Simulation summary

crystal & space group & theory & remark & calculated absorption threshold measured from the band-gap energy [eV] & threshold energy for direct absorption of 10 per micrometer [eV] & α$_{direct}$ at λ = 589 nm [per μm] & limiting efficiency of a 0.5-micrometre-thick solar cell based on the direct absorption spectrum [%] \\
\hline
BiRuO4 & Pc & r2SCAN shifted to the HSE06 gap & - & 0.16 & 1.50 & 50 & 28.0 \\
orthorhombic Cs$_{2}$LiAs (cesium lithium arsenide) & Cmcm & r2SCAN+rVV10 shifted to the HSE06 gap & - & 0.42 & 2.31 & 3.6 & 17.6 \\
monoclinic K$_{2}$CdUS$_{4}$ (potassium cadmium uranium sulfide) & P2/m & r2SCAN+rVV10 shifted to the HSE06 gap & - & 0.30 & 3.17 & 0.00 & 6.1 \\
monoclinic NaFe$_{2}$O$_{3}$ (sodium iron oxide) & P2$_{1}$/m & r2SCAN+U shifted to the HSE06 gap & - & 1.36 & 3.03 & 0.00 & 4.3 \\
C19H15ClN2O & P-1 & r2SCAN+rVV10 shifted to the HSE06 gap & - & 0.01 & 3.04 & 0.00 & 3.3 \\
rhombohedral TlHoTe$_{2}$ (thallium holmium telluride) & R-3m & r2SCAN+rVV10 shifted to the HSE06 gap & 4f levels left out & 1.54 & 2.99 & 0.0097 & 3.9 \\
tetragonal ULi$_{2}$NaSe$_{4}$ & I4/mmm & r2SCAN shifted to the HSE06 gap & - & 0.19 & 2.22 & 2.7 & 23.9 \\
orthorhombic TlBa$_{2}$BiS$_{5}$ (thallium barium bismuth sulfide) & Cmc2$_{1}$ & r2SCAN+rVV10 shifted to the HSE06 gap & - & 0.56 & 2.69 & 5.0 & 17.4 \\
LiPmSe2 & R-3m & r2SCAN shifted to the HSE06 gap & 4f levels left out & 1.08 & 3.28 & 0.00 & 1.6 \\
orthorhombic K$_{2}$ZrSe$_{3}$ (potassium zirconium selenide) & Cmcm & r2SCAN+rVV10 shifted to the HSE06 gap & - & 0.06 & 2.31 & 2.6 & 22.0 \\
monoclinic LiBaMnS$_{3}$ (lithium barium manganese sulfide) & P2$_{1}$/m & r2SCAN shifted to the HSE06 gap & - & 0.13 & 1.93 & 10 & 28.4 \\
monoclinic Rb$_{3}$CeY$_{2}$Te$_{6}$ (rubidium cerium yttrium telluride) & C2/m & r2SCAN+rVV10 shifted to the HSE06 gap & - & 1.52 & 4.12 & 0.00 & 1.9 \\